Simulation summary

[HSE06 (relaxed in HSE06)] F on O's site in amorphous In-Ga-Zn oxide (In:Ga:Zn = 1:3:2), at an O site originally bonded to Ga at 1.79 Å, Zn at 1.94 Å, Zn at 2.10 Å, In at 2.41 Å (remark: a learned potential made the glass; not checked against measurements; one site in one model): reaction energy for filling the oxygen vacancy with ½F₂ (charge state 0 → +1, Fermi level at the CBM, negative if favorable) = -3.37 eV, reaction energy for filling the oxygen vacancy with ½F₂ (charge state +2 → +1, Fermi level at the CBM, negative if favorable) = -5.06 eV
[r2SCAN+rVV10] adsorbate-free Si(100) with buckled Si-Si dimers in a p(2×2) arrangement, C atom (bonded to H and 2 C; one of 2 alike) of intact adsorbed benzotriazole, coverage 0.85 × 10¹⁴ cm⁻²: length of the C–H bond = 1.08 Å, smallest bond length d(C–C) = 1.36 Å, largest bond length d(C–C) = 1.43 Å, height relative to the topmost heavy atom of the surface before adsorption = 3.3 Å
[HSE06] N-doped amorphous In-Zn-O (one N_O, In:Zn = 1:1), O site originally coordinated by three Zn (1.93, 1.95, 2.18 Å) and one In (2.05 Å) (remark: a learned potential made the glass; not checked against measurements, and a related check on crystals missed; a single hole may be bound too weakly; one site in one model): (0/+) CTL below the CBM = 0.32 eV, (−/0) CTL below the CBM = 0.47 eV, (0/+) CTL above the VBM = 1.68 eV, (−/0) CTL above the VBM = 1.53 eV
[rev-vdW-DF2] one Mg atom filling a monovacancy 1.9 Å beneath the Pd(100) surface (remark: this method missed its lab check on pure metals): substitutional formation energy E_form (Mg supplied by solid magnesium, Pd removed to solid palladium) = -2.26 eV, segregation energy relative to the equivalent site 3.9 Å below the surface (negative if this site is favored) = -0.12 eV
[PBEsol on HSE06 geometries] InGaZnO4 [P2/m], Li on Zn's site, Ga and Zn ordered in rows, charge +1, spin 1, about C1 symmetry, nucleus: Ga with 5 O at 1.85 to 2.10 Å, 1.98 Å from the atom with the most spin, mean of 2 alike: CQ(⁶⁹Ga) = 15.0 MHz, integrated spin magnetization in the atom's Voronoi volume = -0.006 electrons
[TASK on r2SCAN geometries] B-doped 3C-SiC (F-43m, 4.5×10²⁰ cm⁻³, 0.926% of Si sites substituted), neutral dopants in a periodic supercell, undoped r2SCAN lattice parameters, without SOC (remark: the same calculation in HSE06 missed its lab check): calculated Eg(charged) − Eg(neutral) for the undoped host with as many holes in jellium = 0.012 eV, m*h,opt of the undoped host at matched carrier density with jellium compensation = 0.650 mₑ, bare plasma frequency ωp of the pristine host at equal hole density in a uniform neutralising background = 0.975 eV
[r2SCAN with semicore states] amorphous 3:1:2 indium-gallium-zinc oxide, O atom (bonded to 2 In and 1 Zn at 1.90 to 2.06 Å), undefected host, quenched structure no. 1 (remark: such values missed their lab check; a learned potential made the glass): ¹⁷O quadrupole coupling constant (C_Q) = 5.35 MHz
[r2SCAN+rVV10] 1H-WSe₂ monolayer, free-standing, with one top-side Se point vacancy and one Ti atom, transition-state structure for through-plane migration across the sheet: distortion energy of the sheet = 5.75 eV
[r2SCAN+rVV10] clean GaN(0001)-2×2 with Ga adatoms, reaction GeH4(g) → GeH3* + H* (dissociative adsorption; GeH3 goes to the Ga rest atom and H to the Ga adatom) at an adatom and the nearest rest atom (bare Ga and bare Ga), 1.05 nm² cell: Bader charge on the reacting Ge atom in the transition state = 0.99 e, Bader charge on the reacting H atom in the transition state = -0.24 e
[PBEsol] a single P adatom on Cu(100) (remark: the same calculation in r2SCAN+rVV10 missed its lab check on barriers): Ea for hopping along the fast-diffusion direction = 1.178 eV
[transition-state theory on RPBE//r2SCAN+rVV10] hydroxylated α-cristobalite SiO₂(101) with 4.9 single silanols per nm², reaction O-MoOCl3* + H2O → O-MoOCl2(OH)* + HCl (co-reactant's ligand exchange; following O-H* + MoOCl4 → O-MoOCl3* + HCl; the grafted Mo is bonded to one O of the surface), slab model with a 1.63 nm² lateral cell (remark: r2SCAN+rVV10 missed its lab check on barriers; the products lie above the transition state): log10 of the rate constant in s⁻¹ from the adsorbed state at 300 °C = 8.1, log10 of the rate constant in s⁻¹ from the adsorbed state at 400 °C = 8.7
[RPBE on r2SCAN+rVV10 geometries] one Ti atom on free-standing monolayer 1H-WS2 with a vacancy of one W and all its six S neighbours (remark: not checked against measurements; the empty opening is metastable; leaving the opening costs more): out-of-plane migration barrier through the layer from the landing site = 0.18 eV
[rev-vdW-DF2] CH₃CHNCH₃ adsorbate on Ru(10-11) (remark: this method missed its lab check on binding energies): ΔG_ads (harmonic approximation, 200 °C, 10 Pa) = -0.91 eV, ΔG_ads (harmonic approximation, 300 °C, 10 Pa) = -0.62 eV, ΔG_ads (harmonic approximation, 400 °C, 10 Pa) = -0.33 eV
[r2SCAN+rVV10] m-ZrO₂ (space group P21/c) with uncompensated oxygen vacancies at 4.69% of oxygen sites, Zr₃₂O₆₁ cell at its equilibrium lattice parameters: density = 5.803 g/cm³, effective polar phonon frequency = 356 cm^-1
[LAK ΔSCF on r2SCAN geometries] W(110)–monoclinic HfO₂(010)–W(110) junction with O added at an areal density of 5.6 nm⁻², O atom (bonded to 1 Hf at 2.11 Å and 3 W at 2.12 to 2.18 Å; 2.8 Å from the defect's centre; 1.2 Å outside the electrode's outer plane) at a W vacancy (in the electrode's outer plane) in a stack (remark: atoms' shifts narrowly missed their lab check; one small model of the interface; the oxide's binding energies are probably too high): Fermi-level-referenced O 1s binding energy (calibrated with one measured line) = 531.77 eV
[r²SCAN] Cl substituting for Si at the (112)[1-10] symmetric tilt grain boundary in C11b MoSi2, substituting for Si 2.8 Å from the boundary plane, one solute atom per 0.82 nm² (remark: not checked against measurements): solute segregation energy, referenced to a substitutional site in bulk MoSi₂ (negative values favour segregation) = -0.77 eV